hybrid DFT (HSE06) run on V_O with NH added near the interface of m-HfO2(001) on a-SiO2, 0.7 Å from interface 1 in m-HfO2 (remark: one site in one model; this method missed its lab check) finished: isotropic N-14 hyperfine coupling of the atom with the most spin (charge state +1) = 26.1 MHz